DFT results

The reaction S(g) → S(surface) on initially bare Ge(100), with buckled dimers (p(2×2)), after adsorbing 3.1 S per nm² (1.28 nm² cell) was studied in RPBE//r2SCAN+rVV10 (remark: r2SCAN+rVV10 missed its lab check on metals; a rebuilt layer, which a real surface needn't reach), where its mean energy change of the reaction on going from zero to this coverage equals -3.66 eV.
Within r2SCAN+rVV10, the reaction N(surface) + 1/2 O2(g) → O(surface) + 1/2 N2(g) on initially clean NbN(100) after O-for-N substitution at 10.3 nm⁻² (0.78 nm² cell) (remark: not checked against measurements; a rebuilt layer, which a real surface needn't reach) is found to have a mean energy change of the reaction on going from zero to this coverage of -1.97 eV.
The reaction O(surface) + H2S(g) → S(surface) + H2O(g) on rearranged form of bare monoclinic ZrO2(001), after replacing 2.8 O per nm² by S (1.07 nm² cell) was studied in RPBE//r2SCAN+rVV10 (remark: not checked against measurements), where its mean energy change of the reaction on going from zero to this coverage equals -0.05 eV and its mean ΔE_rxn from 0.9 nm⁻² up to this coverage equals -0.04 eV.
The reaction HF(g) → HF(surface, split or whole) on GaN(10-10) with one F atop each top-layer Ga and one H atop each top-layer N, after 1.0 HF/nm² uptake (0.99 nm² cell) was studied in rev-vdW-DF2//r2SCAN+rVV10 (remark: not checked against measurements), where its mean energy change of the reaction on going from zero to this coverage equals -0.50 eV.
Within r2SCAN+rVV10, the reaction O(surface) + 2 HCl(g) → 2 Cl(surface) + H2O(g) on bare hexagonal La2O3(0001) after exchange of 5.8 O/nm², each for 2 Cl (1.20 nm² cell) (remark: not checked against measurements; a rebuilt layer, which a real surface needn't reach) is found to have a mean energy change of the reaction on going from zero to this coverage of -2.91 eV and a mean ΔE_rxn from 3.3 nm⁻² up to this coverage of -2.71 eV.
Within RPBE//r2SCAN+rVV10, the reaction HBr(g) → Br(surface) + 1/2 H2(g) on initially clean Ir(100) after adsorption of 13.6 Br atoms per nm² (1.18 nm² cell) (remark: r2SCAN+rVV10 missed its lab check; a rebuilt layer, which a real surface needn't reach) is found to have a mean energy change of the reaction on going from zero to this coverage of -0.15 eV.